First-principles data

Crystal  Symmetry  System  Method  Lowest ω_opt(Γ) (< 0 if imaginary) [cm⁻¹]
Ba2CuNiO4  No. 12  -1% isotropic strain within the (001) plane  DFT (r2SCAN)  49.39
NaGeO6I  No. 149  -  DFT (PBEsol)  146.2